First-principles data

According to CCSD(T)//ωB97X-D3(BJ), the gas-phase dissociative ionization e⁻ + Co(SiH3)(CO)3 → Co(CO)3 + SiH3⁺ + 2 e⁻ (remark: not checked against measurements; some of this molecule's thresholds have a large triples correction; spin-contaminated) has an E_th (thermochemical, 0 K) of 10.79 eV.
According to PBEsol, atomic fluorine adsorbed on the (110) surface of ruthenium monoaluminide [Pm-3m] (unreconstructed, with the step along [1-11], on the vicinal (5 4 -1) surface with terraces 10.9 Å wide, one F per 10.3 Å of step, with F at the step, bonded to 1 Al of the step's edge and 1 Ru of the step's edge) has an adsorbate height above the unrelaxed step edge (lower of 2 distinct values) of 1.17 Å, a vertical distance above the unrelaxed step edge, larger of 2 distinct values of 1.26 Å, a lateral offset from the unrelaxed step edge toward the lower terrace of 0.60 Å and a minimum F-Al distance of 1.77 Å.
At the r2SCAN+rVV10 level, the reaction Si-H + CH3OH → Si-OCH3 + H2 of one molecule with one Si-H bond in a-Si:H (10% H, H₁₂Si₁₀₈ cell) (at one 1.5 Å bond picked for a low transition state, with the attacked Si bonded to H at 1.50, Si at 2.35, Si at 2.45 and Si at 2.49 Å, and the leaving H to 1 Si, at the transition state) (remark: a learned potential made the glass; other bonds change too) shows an atoms-in-molecules (AIM) charge on the Si undergoing attack of 0.35 e, a leaving H Bader charge of -0.63 e, an AIM charge on the oxygen atom from the reactant molecule of -1.30 e and a net Bader charge on the transferring H of 0.59 e.
According to PBEsol on HSE06 geometries, the (Sr(Zr)–V(O)) defect complex in monoclinic zirconium(IV) oxide [P2₁/c] (charge +1, spin 1/2, on the O site with 3 Zr at a mean 2.09 Å, about C1 symmetry, nucleus: O with 3 Zr at 2.10 to 2.19 Å, 1 O at 2.24 Å and 1 Sr at 2.40 Å, 2.24 Å from the atom with the most spin) (remark: this charge is never the stable one) has a Fermi contact hyperfine coupling a_iso of ¹⁷O of -22.0 MHz, an anisotropic part b of the ¹⁷O hyperfine interaction (A∥ = a_iso + 2b) of -34.5 MHz, an e²qQ/h for ¹⁷O of -2.75 MHz and a Voronoi atomic spin population ρ of 0.218 electrons.
According to LAK on r2SCAN geometries, a Ga atom (bonded to 4 O at 1.82 to 1.86 Å) in non-crystalline In-Ga oxide of metal composition In:Ga = 2:1 (defect-free, quenched sample 6) (remark: such values missed their lab check; a learned potential made the glass; the sign means little, as η is near 1) has a ⁷¹Ga quadrupole coupling constant (C_Q) of -4.5 MHz.
According to r2SCAN, the (Sn(C)–Cᵢ) defect complex in cubic diamond (carbon) (charge -1, Cs symmetry, local vibrational mode: the 5th highest of 5 found about its light atoms, mostly of atoms other than the defect's C) (remark: the defect has a further local mode, which wasn't calculated) has a fraction of the mode's kinetic energy on a nearby C atom (3rd largest contribution among 3 such atoms) of 0.02.
At the DD-PBE0 on r2SCAN geometries level, an extra Mo atom in amorphous Ge2As3Se5 (mean over cells' lowest sites) (remark: not checked against measurements; a learned potential made the glass; the guest binds to a flaw of the glass in some cells) shows a transition level ε(+3/+1) measured from the VBM of 0.36 eV and a transition level ε(+1/0) measured from the VBM of 0.36 eV.
According to PBE0-D3(BJ)//ωB97X-D3(BJ), the gas-phase reaction Ta(CH₃)₃Cl₂ + CH₃SH → Ta(CH₃S)(CH₃)₃Cl + HCl (remark: the same calculation in ωB97M-V missed its lab check on transition metals' reaction enthalpies) has a molar reaction enthalpy Δ_rH at T = 298 K of 59.8 kJ mol⁻¹.
According to PBEsol, the band of the O-H stretch of weakly hydrogen-bonded OH bonded to Hf and Si (one mode per cell) at the reacting site before the step (O)2HfCl2* + H2O → (O)2HfCl(OH)* + HCl (earlier: HfCl4 binds at O-H and loses Cl as HCl, then the grafted group loses Cl as HCl to another O-H) on amorphous SiO₂ with a surface OH density of 4.1 nm⁻² (1.5 nm² cell) (remark: not checked against measurements; one small patch, and a learned potential made the glass; rough, from few k-points) has an IR intensity per cell summed over both in-plane directions of 240 km/mol.
According to PBEsol on rescaled r2SCAN geometries, an isolated 1.91 nm thick (100) slab of osmium monosilicide [Pm-3m] (13 atomic layers, both faces Si-terminated, 300 K, current along [010]) (remark: not checked against measurements; functionals differ widely on its moments) has a ballistic conductance per width G/W at -0.2 eV relative to the Fermi level of 16.3 G₀/nm, a ballistic conductance per width G/W at -0.1 eV relative to the Fermi level of 17.1 G₀/nm, a ballistic conductance per width G/W at +0.1 eV relative to the Fermi level of 13.8 G₀/nm and a ballistic conductance per width G/W at +0.2 eV relative to the Fermi level of 11.8 G₀/nm.
According to HSE06, the (Nᵢ–Nᵢ) defect complex in wurtzite aluminium nitride [P6₃mc] (charge -1, spin 1/2, about C1 symmetry, nucleus: Al with 4 N at 1.82 to 1.90 Å, 4.18 Å from the atom with the most spin) (remark: the isotropic part lacks core polarization) has an isotropic component of the aluminum-27 hyperfine interaction of 6.71 MHz and a ²⁷Al dipolar hyperfine coupling b (A_∥ = a_iso + 2b) of 1.65 MHz.
According to HSE06, the (Si(C)–Ti(Si)) defect complex in 4H-carborundum [P6₃mc] (4H polytype, charge +3, spin 1/2, on the quasi-cubic site of C and the quasi-cubic site of Si, about Cs symmetry, nucleus: Ti with 2 Si at 2.25 to 2.29 Å and 4 C at 2.33 to 2.63 Å, part of the defect and with the most spin) (remark: the ground state is unsure) has a Voronoi atomic spin population ρ of 0.593 electrons, a s-orbital spin population in the atom's PAW sphere of 0.005 electrons, a p-orbital spin population in the atom's PAW sphere of 0.017 electrons and an integrated d spin density inside the atomic PAW sphere of 0.492 electrons.
At the RPBE//rev-vdW-DF2 level, the surface reaction Si₂H₆(ads) → 2 SiH₃(ads) on Mo(110) with 2.3 preadsorbed Cp ligands per nm² (1.75 nm² cell) (remark: the path may rise further; only an estimate, as no saddle converged) shows a transition-state energy relative to the separately adsorbed products of 3.64 eV.
According to rev-vdW-DF2, CH₃NH on the Al/Cu-terminated η2-CuAl(001) surface, with a the longest and b the shortest cell axis has a smallest bond length between N of the adsorbate and Al of the surface of 2.05 Å, a C–H bond distance in the adsorbate of 1.10 Å, a C–N bond distance in the adsorbate of 1.48 Å and a N–H bond distance in the adsorbate of 1.03 Å.
According to LC-ωPBE-D3(BJ)/SMD//B3LYP-D4, H₃PO₄ attack on an In(OH)₂(H₂O)-OIn(OH)₂(H₂O) cluster representing In₂O₃ with In–O bond rupture in aqueous medium (3 further explicit waters, etchant at 1 mol/L, a path on which the metal first binds the new group) (remark: this method missed its lab check; includes the metal's uptake of water; the metal may hold too few waters; forms with a further bridge, which can be much lower, were left out) has a Gibbs free energy of the product complex relative to the separated reactants at 25 °C of -89.2 kJ mol⁻¹.
According to transition-state theory on RPBE//r2SCAN+rVV10, the reaction O-H* + InMe2(dmp) → O-InMe(dmp)* + CH4 (first ligand exchange; dmp = 3-dimethylaminopropyl) on hydroxylated wz-ZnO(0001) with 5.6 bridging OH per nm² (1.08 nm² cell) (remark: r2SCAN+rVV10 missed its lab check on barriers; the polar slab has an unscreened field) has a log10 k (s⁻¹) for barrier crossing starting from an intermediate, 100 °C of 0.2, a log10 k (s⁻¹) for barrier crossing starting from an intermediate, 200 °C of 2.9, a log10 k (s⁻¹) for barrier crossing starting from an intermediate, 300 °C of 4.6 and a log10 k (s⁻¹) for barrier crossing starting from an intermediate, 400 °C of 5.9.